Calculated properties

Formula; Space group; Case; Method; Remark; Result
c-elemental silicon; -; substitutional In dopant adjacent to a substitutional B dopant; HSE06 hybrid DFT; -; "binding energy (positive if they attract) (B_Si(-1) + In_Si(0) + h⁺ → B_Si–In_Si(0)) 0.47 eV; binding energy (positive if they attract) (B_Si(-1) + In_Si(0) → B_Si–In_Si(-1)) 0.25 eV; binding energy (positive if they attract) (B_Si(-1) + In_Si(-1) → B_Si–In_Si(-2)) -0.22 eV"
CaGa2As2(01-12) slab; R-3m; half a layer of Ca termination above Ga, from the bulk band edges; r2SCAN meta-GGA; -; electron affinity 2.19 eV
elemental tantalum; Im-3m; single niobium impurity atom; r2SCAN meta-GGA; it replaces Ta; "heat of solution from its element -0.01 eV; heat of solution at saturation -0.01 eV; change of volume 0.0 Å³ per solute atom; strongest binding with a neighbouring vacancy -0.01 eV"
Ag2InGaTe2Se2; C2; Se vacancy defect, under the most favorable growth conditions for the defect; r2SCAN+rVV10 with HSE06 band edges; -; formation energy with Fermi level in mid gap 1.70 eV
HoTl3(100) slab; Pm-3m; half a layer of Tl termination above HoTl; r2SCAN meta-GGA; -; surface energy 0.77 J/m²
Cu2InAlSe4; I-42m; Cu vacancy defect; HSE06 hybrid DFT; -; "transition level above valence band (0/-1) 0.08 eV; transition level below conduction band (0/-1) 1.10 eV"
La5Gd3O12(010) slab; P1; GdO2 termination above La2O, from the bulk band edges; HSE06 hybrid DFT; -; ionization energy 5.06 eV
Ag7PS6(110) slab; P2_13; AgS2 termination above 2 Ag, from the bulk band edges; r2SCAN meta-GGA; -; electron affinity 4.29 eV
BaSm2CoO5(013) slab; Immm; CoO termination above O, from the bulk band edges; r2SCAN+U; 4f levels left out; electron affinity 2.06 eV
double perovskite Eu2HoTaO6; -; neutral O vacancy defect, in the oxygen-rich limit, 4e position at fractional coordinates 0.17, 0.03, 0.26; r2SCAN meta-GGA; -; formation energy 6.89 eV
CoNiSi4(001) slab; P4/mmm; 2 Si termination above Co; r2SCAN meta-GGA; -; work function 4.82 eV
Li2Mg2P3O9N; P2_13; substitutional Cl on the O site, 12b lattice site, (x, y, z) = (0.01, 0.89, 0.21), host decomposition phases as chemical reservoirs; r2SCAN with HSE06 band edges; -; formation energy with Fermi level in mid gap 1.97 eV
beta-trisilicon tetranitride; -; Si self-interstitial; r2SCAN with HSE06 band edges; further charges may be stable; unpaired electrons (charge -4) 0.00
MgZnO2; Pmc21; Fe on Mg's site; r2SCAN with HSE06 band edges; -; "transition level above valence band (+1/0) 3.30 eV; transition level below conduction band (+1/0) 0.55 eV"
Cs2KCoF6(110) slab; Immm; F termination above 2 Cs and, on the other side, KCoF4 termination above F; r2SCAN+U; -; "mean surface energy 0.38 J/m²; filled surface states above valence top 0.60 eV; mean tensile surface stress averaged over directions 0.4 N/m"
AsP5; Cm; substitutional Ge on the P site, 2a site (0.04, 0, 0.49), most favorable growth conditions for the defect; r2SCAN+rVV10 with HSE06 band edges; -; "formation energy with Fermi level at valence band top (charge 0) 0.71 eV; formation energy with Fermi level at valence band top (charge -1) 0.76 eV"
CdSnSbP; Cc; substitutional In on the Cd site, under the most favorable growth conditions for the defect; r2SCAN+rVV10 with HSE06 band edges; -; formation energy with Fermi level in mid gap 0.17 eV
rock-salt manganese mononitride(210) slab; -; MnN termination above MnN; r2SCAN meta-GGA; -; tensile surface stress averaged over directions 3.2 N/m
UV2Al20(110) slab; Fd-3m; 5 Al termination above UVAl5; r2SCAN meta-GGA; -; work function 4.39 eV
TiVN2(001) slab; P4/mmm; VN termination above TiN and, on the other side, TiN termination above VN; r2SCAN meta-GGA; -; "mean surface energy 1.48 J/m²; mean tensile surface stress averaged over directions 4.4 N/m"
eta-Ta2N3; Pnma; dilute substitutional O on the N site; r2SCAN meta-GGA; Another defect let the crystal relax to a form that is 3 meV per atom lower, so the crystal may be unstable, though in a metal so small a gain may come from the sampling of k-points; "heat of solution at saturation -0.02 eV; change of volume 0.5 Å³ per solute atom"
orthorhombic sodium borofluoride(100) slab; -; F termination above NaBF2; r2SCAN meta-GGA; -; outer atoms move out from slab middle (F) -0.06 Å
Cu2MgGeTe4; I-42m; Zn on Cu's site, in the growth that favours it most; r2SCAN+rVV10 with HSE06 band edges; -; "formation energy with Fermi level at valence band top (charge +1) -0.05 eV; formation energy with Fermi level at valence band top (charge 0) 0.80 eV"
C6H2Cl4InN2S4(001) slab; Cmcm; 0.5 Cl (out of S2Cl) termination above half a layer of InCl2, N, S2Cl0.5 (out of S2Cl), 2 C, C2H2, 2 C and S2Cl, from the bulk band edges; r2SCAN+rVV10; -; ionization energy 6.62 eV